Compound & System & Method & Remark & Result \\
\hline
amorphous InGaZnO4 of low density (5.24 g/cm³) & O vacancy with one H 2.5 Å away (charge 0; as H on metal; the missing O was bonded to 1 In, 1 Ga and 1 Zn; the metals nearest to the vacant site are In at 2.0 Å, Zn at 2.2 Å, In at 2.6 Å, Ga at 3.1 Å and Zn at 3.1 Å) & LAK on r²SCAN geometries & not checked against measurements; a learned potential made the glass; this form is never the stable one in HSE06 & square root of the second central moment of the full EPR spectrum due to In, Ga and H hyperfine interactions 442.2 mT; second-moment width √M$_{2}$ of the full In, Ga and H ESR hyperfine envelope omitting the nucleus with the largest share of M$_{2}$ 6.1 mT; spin PR (fraction of the ~170-atom supercell) 0.031 \\
amorphous 4:2:3 indium-gallium-zinc oxide & O vacancy holding one H (charge 0; as H on metal; the missing O was bonded to 1 In, 1 Ga and 2 Zn; nearest metals Zn at 1.8 Å, Ga at 1.9 Å, Zn at 2.1 Å, In at 2.6 Å and Zn at 3.3 Å) & LAK on r²SCAN geometries & not checked against measurements; a learned potential made the glass; it may ionize in a larger cell; this form is never the stable one in HSE06 & square root of the second central moment of the full EPR spectrum due to In, Ga and H hyperfine interactions 106.6 mT; second-moment width √M$_{2}$ of the full In, Ga and H ESR hyperfine envelope omitting the nucleus with the largest share of M$_{2}$ 35.6 mT; spin PR (fraction of the ~170-atom supercell) 0.040 \\
amorphous 1:3:2 indium-gallium-zinc oxide & O vacancy holding one H (charge 0; as H on metal; the missing O was bonded to 1 In and 2 Ga; nearest metals Ga at 1.8 Å, Ga at 2.0 Å, In at 2.4 Å, Zn at 3.3 Å and In at 3.6 Å) & r2SCAN meta-GGA & not checked against measurements; a learned potential made the glass; this form is never the stable one in HSE06 & square root of the second central moment of the full EPR spectrum due to In, Ga and H hyperfine interactions 661.0 mT; second-moment width √M$_{2}$ of the full In, Ga and H ESR hyperfine envelope omitting the nucleus with the largest share of M$_{2}$ 14.3 mT; spin PR (fraction of the ~170-atom supercell) 0.027 \\
amorphous In-Ga-Zn oxide (In:Ga:Zn = 2:3:1) & O vacancy holding one H (charge 0; as H on metal; the missing O was bonded to 1 In, 1 Ga and 1 Zn; nearest metals Ga at 1.9 Å, Zn at 2.0 Å, In at 2.1 Å, In at 3.2 Å and In at 3.2 Å) & LAK on r²SCAN geometries & not checked against measurements; a learned potential made the glass; it may ionize in a larger cell; this form is never the stable one in HSE06 & square root of the second central moment of the full EPR spectrum due to In, Ga and H hyperfine interactions 851.6 mT; second-moment width √M$_{2}$ of the full In, Ga and H ESR hyperfine envelope omitting the nucleus with the largest share of M$_{2}$ 18.1 mT; spin PR (fraction of the ~170-atom supercell) 0.024 \\
amorphous 5:1:6 indium-gallium-zinc oxide & O vacancy holding one H (charge 0; as H on metal; the missing O was bonded to 2 In and 2 Zn; nearest metals In at 1.6 Å, In at 2.1 Å, Zn at 2.3 Å, Zn at 3.1 Å and Zn at 3.5 Å) & HSE06 on r²SCAN geometries & not checked against measurements; a learned potential made the glass; it may ionize in a larger cell; this form is never the stable one in HSE06 & square root of the second central moment of the full EPR spectrum due to In, Ga and H hyperfine interactions 771.9 mT; second-moment width √M$_{2}$ of the full In, Ga and H ESR hyperfine envelope omitting the nucleus with the largest share of M$_{2}$ 9.9 mT; spin PR (fraction of the ~160-atom supercell) 0.022 \\
amorphous 2:1:3 indium-gallium-zinc oxide & O vacancy with one H 3.5 Å away (charge 0; as H on metal; the missing O was bonded to 1 Ga and 3 Zn; the metals nearest to the vacant site are Zn at 1.6 Å, Zn at 2.0 Å, Zn at 2.0 Å, Zn at 2.2 Å and Zn at 3.2 Å) & r2SCAN meta-GGA & not checked against measurements; a learned potential made the glass; this form is never the stable one in HSE06 & square root of the second central moment of the full EPR spectrum due to In, Ga and H hyperfine interactions 21.0 mT; second-moment width √M$_{2}$ of the full In, Ga and H ESR hyperfine envelope omitting the nucleus with the largest share of M$_{2}$ 17.8 mT; spin PR (fraction of the ~160-atom supercell) 0.082 \\
amorphous In-Zn-O with In:Zn = 1:1 & O vacancy holding one H (charge 0; as H on metal; the missing O was bonded to 1 In and 2 Zn; nearest metals Zn at 1.8 Å, Zn at 1.9 Å, In at 2.7 Å, Zn at 3.2 Å and Zn at 3.7 Å) & HSE06 on r²SCAN geometries & not checked against measurements; a learned potential made the glass; this form is never the stable one in HSE06 & square root of the second central moment of the full EPR spectrum due to In, Ga and H hyperfine interactions 5.1 mT; second-moment width √M$_{2}$ of the full In, Ga and H ESR hyperfine envelope omitting the nucleus with the largest share of M$_{2}$ 2.5 mT; spin PR (fraction of the ~160-atom supercell) 0.036 \\
amorphous 1:3:6 indium-gallium-zinc oxide & O vacancy holding one H (charge 0; as H on metal; the missing O was bonded to 1 In, 2 Ga and 1 Zn; nearest metals Zn at 1.7 Å, Ga at 1.9 Å, Ga at 2.3 Å, In at 2.7 Å and Ga at 3.2 Å) & HSE06 on r²SCAN geometries & not checked against measurements; a learned potential made the glass; it may ionize in a larger cell; this form is never the stable one in HSE06 & square root of the second central moment of the full EPR spectrum due to In, Ga and H hyperfine interactions 99.9 mT; second-moment width √M$_{2}$ of the full In, Ga and H ESR hyperfine envelope omitting the nucleus with the largest share of M$_{2}$ 37.0 mT; spin PR (fraction of the ~150-atom supercell) 0.042 \\
amorphous 1:1:2 indium-gallium-zinc oxide & O vacancy with one H 3.4 Å away (charge 0; as H on metal; the missing O was bonded to 2 Ga and 1 Zn; the metals nearest to the vacant site are Ga at 1.3 Å, Ga at 2.0 Å, Zn at 2.6 Å, Zn at 3.1 Å and Zn at 3.4 Å) & HSE06 on r²SCAN geometries & not checked against measurements; a learned potential made the glass; this form is never the stable one in HSE06 & square root of the second central moment of the full EPR spectrum due to In, Ga and H hyperfine interactions 47.5 mT; second-moment width √M$_{2}$ of the full In, Ga and H ESR hyperfine envelope omitting the nucleus with the largest share of M$_{2}$ 19.4 mT; spin PR (fraction of the ~160-atom supercell) 0.046 \\
amorphous In-Ga oxide (In:Ga = 1:2) & O vacancy with one H 2.5 Å away (charge 0; as H on metal; the missing O was bonded to 1 In and 3 Ga; the metals nearest to the vacant site are Ga at 1.8 Å, Ga at 2.0 Å, Ga at 2.3 Å, In at 2.6 Å and Ga at 3.2 Å) & r2SCAN meta-GGA & not checked against measurements; a learned potential made the glass; this form is never the stable one in HSE06 & square root of the second central moment of the full EPR spectrum due to In, Ga and H hyperfine interactions 84.7 mT; second-moment width √M$_{2}$ of the full In, Ga and H ESR hyperfine envelope omitting the nucleus with the largest share of M$_{2}$ 14.2 mT; spin PR (fraction of the ~180-atom supercell) 0.034 \\
amorphous In-Ga-Zn oxide (In:Ga:Zn = 3:1:1) & O vacancy with one H 3.0 Å away (charge 0; as H on metal; the missing O was bonded to 2 In, 1 Ga and 1 Zn; the metals nearest to the vacant site are In at 2.0 Å, In at 2.1 Å, In at 2.5 Å, Zn at 2.6 Å and Ga at 3.2 Å) & LAK on r²SCAN geometries & not checked against measurements; a learned potential made the glass; this form is never the stable one in HSE06 & square root of the second central moment of the full EPR spectrum due to In, Ga and H hyperfine interactions 280.1 mT; second-moment width √M$_{2}$ of the full In, Ga and H ESR hyperfine envelope omitting the nucleus with the largest share of M$_{2}$ 129.6 mT; spin PR (fraction of the ~170-atom supercell) 0.053 \\
amorphous In-Ga-Zn oxide (In:Ga:Zn = 5:1:3) & O vacancy holding one H (charge 0; as H on metal; the missing O was bonded to 2 In and 2 Zn; nearest metals Zn at 2.0 Å, In at 2.1 Å, In at 2.1 Å, Zn at 3.2 Å and Zn at 3.5 Å) & HSE06 on r²SCAN geometries & not checked against measurements; a learned potential made the glass; it may ionize in a larger cell; this form is never the stable one in HSE06 & square root of the second central moment of the full EPR spectrum due to In, Ga and H hyperfine interactions 373.3 mT; second-moment width √M$_{2}$ of the full In, Ga and H ESR hyperfine envelope omitting the nucleus with the largest share of M$_{2}$ 124.0 mT; spin PR (fraction of the ~170-atom supercell) 0.045 \\
amorphous 10:1:1 indium-gallium-zinc oxide & O vacancy holding one H (charge 0; as H on metal; the missing O was bonded to 4 In; nearest metals In at 1.9 Å, In at 2.0 Å, In at 2.5 Å, In at 2.9 Å and In at 4.1 Å) & r2SCAN meta-GGA & not checked against measurements; a learned potential made the glass; it may ionize in a larger cell; this form is never the stable one in HSE06 & square root of the second central moment of the full EPR spectrum due to In, Ga and H hyperfine interactions 258.0 mT; second-moment width √M$_{2}$ of the full In, Ga and H ESR hyperfine envelope omitting the nucleus with the largest share of M$_{2}$ 182.0 mT; spin PR (fraction of the ~180-atom supercell) 0.060 \\
amorphous 1:4:1 indium-gallium-zinc oxide & O vacancy holding one H (charge 0; as H on metal; the missing O was bonded to 1 In, 1 Ga and 1 Zn; nearest metals Zn at 2.3 Å, Ga at 2.4 Å, In at 2.6 Å, Ga at 2.9 Å and Zn at 3.1 Å) & HSE06 on r²SCAN geometries & not checked against measurements; a learned potential made the glass; this form is never the stable one in HSE06 & square root of the second central moment of the full EPR spectrum due to In, Ga and H hyperfine interactions 96.4 mT; second-moment width √M$_{2}$ of the full In, Ga and H ESR hyperfine envelope omitting the nucleus with the largest share of M$_{2}$ 6.4 mT; spin PR (fraction of the ~170-atom supercell) 0.035 \\
amorphous Ga-Zn-O with Ga:Zn = 1:1 & O vacancy holding one H (charge 0; as H on metal; the missing O was bonded to 3 Ga; nearest metals Ga at 1.9 Å, Ga at 2.0 Å, Ga at 2.4 Å, Zn at 2.9 Å and Zn at 3.4 Å) & r2SCAN meta-GGA & not checked against measurements; a learned potential made the glass; it may ionize in a larger cell; this form is never the stable one in HSE06 & square root of the second central moment of the full EPR spectrum due to In, Ga and H hyperfine interactions 137.1 mT; second-moment width √M$_{2}$ of the full In, Ga and H ESR hyperfine envelope omitting the nucleus with the largest share of M$_{2}$ 53.6 mT; spin PR (fraction of the ~160-atom supercell) 0.036 \\